Calculations on AlVO4 (space group C2221) with DFT-r2SCAN yield a theoretical density of 1.93 g/cc and a cohesive energy (E_coh) of 6.09 eV atom⁻¹. Calculations on KLaHgSe3 (space group R3m) with r²SCAN+rVV10 yield an enthalpy of formation of -1.44 eV atom⁻¹. Calculations on AlICl4 (space group C2/c) with rev-vdW-DF2 yield a computed band-gap energy of 1.58 eV. Calculations on NaLi(N3)2 (space group P3m1) with DFT-r2SCAN yield a computed band-gap energy of 3.29 eV. Calculations on TlPb2Br5 (space group I4/mcm) with the Wannier-Mott model (on r²SCAN's masses and permittivity) yield an effective Bohr radius of the Mott-Wannier exciton of 7.4 Å and an Eb (Wannier-Mott) of 0.183 eV. Calculations on Al5GeSb4 (space group I-4) with r²SCAN+rVV10 yield a theoretical density of 4.13 g/cc, a cohesive energy (E_coh) of 3.52 eV atom⁻¹ and a total DOS at the Fermi energy of 0.323 per eV per atom. Calculations on Cs2SnAs2 (space group Ibam) with DFT-r2SCAN yield a net magnetization of 0.00 μB per atom. With r²SCAN+rVV10, we obtain for Sr2VN3 (space group C2/c) an enthalpy of formation of -1.41 eV atom⁻¹.